First-principles data

| Formula | Symmetry | Case | Method | Result |
|---|---|---|---|---|
| Mg2Ni3O8 | C2/m | at 300 K | r²SCAN+U | lattice thermal conductivity κ_L 25 W/mK; isotopically pure lattice thermal conductivity 26 W/mK; lattice thermal conductivity including grain-boundary scattering (100 nm grains) 14 W/mK; phonon thermal diffusivity D_ph 8.4 mm²/s; C_V/V 2.96 MJ/(m³ K); anharmonic phonon line width in % of frequency (heat-capacity-weighted average) 0.77 |
| KYTe2 | R-3m | at 300 K | r²SCAN+rVV10 | lattice thermal conductivity κ_L 3.6 W/mK; isotopically pure lattice thermal conductivity 3.7 W/mK; lattice thermal conductivity including grain-boundary scattering (100 nm grains) 2.9 W/mK; phonon thermal diffusivity D_ph 3.1 mm²/s; C_V/V 1.16 MJ/(m³ K); anharmonic phonon line width in % of frequency (heat-capacity-weighted average) 1.3 |
| Ca2CrTaO6 | P21/c | at 300 K | r²SCAN+U | κ_ph ∥ a 6.9 W/mK; lattice thermal conductivity along the b axis 6.4 W/mK; lattice part of the thermal conductivity along c 7.0 W/mK |
| orthorhombic cobalt arsenic sulfide | Pca2_1 | for T = 300 K | r²SCAN | κ_ph ∥ a 30 W/mK; lattice thermal conductivity along the b axis 26 W/mK; lattice part of the thermal conductivity along c 32 W/mK |
| 2H-silver ferrite | - | for T = 300 K | r²SCAN+U | lattice thermal conductivity κ_L 21 W/mK; isotopically pure lattice thermal conductivity 21 W/mK; lattice thermal conductivity including grain-boundary scattering (100 nm grains) 13 W/mK; phonon thermal diffusivity D_ph 7.7 mm²/s; C_V/V 2.70 MJ/(m³ K); anharmonic phonon line width in % of frequency (heat-capacity-weighted average) 1.6 |
| tetragonal MoTaMgO6 | P4_2nm | for T = 300 K | r²SCAN+U | κ_ph ∥ a 3.5 W/mK; lattice thermal conductivity along the b axis 3.5 W/mK; lattice part of the thermal conductivity along c 2.9 W/mK |
| rhombohedral LaRbO2 | R-3m | for T = 600 K | r²SCAN | κ_ph ∥ a 2.5 W/mK; lattice thermal conductivity along the b axis 2.5 W/mK; lattice part of the thermal conductivity along c 1.2 W/mK |
| rhombohedral strontium nitride chloride | R-3m | for T = 600 K | r²SCAN | κ_ph ∥ a 2.4 W/mK; lattice thermal conductivity along the b axis 2.4 W/mK; lattice part of the thermal conductivity along c 1.2 W/mK |
| cristobalite-type boron arsenate | - | for T = 300 K | r²SCAN | lattice thermal conductivity κ_L 39 W/mK; isotopically pure lattice thermal conductivity 39 W/mK; lattice thermal conductivity including grain-boundary scattering (100 nm grains) 20 W/mK; phonon thermal diffusivity D_ph 18 mm²/s; C_V/V 2.12 MJ/(m³ K); anharmonic phonon line width in % of frequency (heat-capacity-weighted average) 0.70 |
| Ag2PdPt3S8 | P2/m | at 600 K | r²SCAN | κ_ph ∥ a 2.0 W/mK; lattice thermal conductivity along the b axis 2.6 W/mK; lattice part of the thermal conductivity along c 2.1 W/mK |
| trigonal AlSrGeH | P3m1 | for T = 300 K | r²SCAN | lattice thermal conductivity κ_L 8.9 W/mK; isotopically pure lattice thermal conductivity 9.3 W/mK; lattice thermal conductivity including grain-boundary scattering (100 nm grains) 6.1 W/mK; phonon thermal diffusivity D_ph 5.5 mm²/s; C_V/V 1.60 MJ/(m³ K); anharmonic phonon line width in % of frequency (heat-capacity-weighted average) 0.80 |
| tetragonal Ga4InCuTe8 | P-42m | for T = 300 K | r²SCAN+rVV10 | κ_ph ∥ a 4.9 W/mK; lattice thermal conductivity along the b axis 4.9 W/mK; lattice part of the thermal conductivity along c 3.3 W/mK |
| monoclinic PtMnSbO6 | C2/c | for T = 300 K | r²SCAN+U | lattice thermal conductivity κ_L 13 W/mK; isotopically pure lattice thermal conductivity 13 W/mK; lattice thermal conductivity including grain-boundary scattering (100 nm grains) 7.9 W/mK; phonon thermal diffusivity D_ph 4.6 mm²/s; C_V/V 2.75 MJ/(m³ K); anharmonic phonon line width in % of frequency (heat-capacity-weighted average) 0.84 |
| monoclinic FePbP2O7 | P2_1/c | for T = 300 K | r²SCAN+U | κ_ph ∥ a 1.1 W/mK; lattice thermal conductivity along the b axis 1.4 W/mK; lattice part of the thermal conductivity along c 0.98 W/mK |
| tetragonal HfMnCu2S4 | I-42m | for T = 300 K | r²SCAN | lattice thermal conductivity κ_L 3.2 W/mK; isotopically pure lattice thermal conductivity 3.2 W/mK; lattice thermal conductivity including grain-boundary scattering (100 nm grains) 1.9 W/mK; phonon thermal diffusivity D_ph 1.7 mm²/s; C_V/V 1.87 MJ/(m³ K); anharmonic phonon line width in % of frequency (heat-capacity-weighted average) 2.3 |
| trigonal BaAs2O6 | P-31m | for T = 300 K | r²SCAN | lattice thermal conductivity κ_L 11 W/mK; isotopically pure lattice thermal conductivity 11 W/mK; lattice thermal conductivity including grain-boundary scattering (100 nm grains) 8.0 W/mK; phonon thermal diffusivity D_ph 5.1 mm²/s; C_V/V 2.17 MJ/(m³ K); anharmonic phonon line width in % of frequency (heat-capacity-weighted average) 1.0 |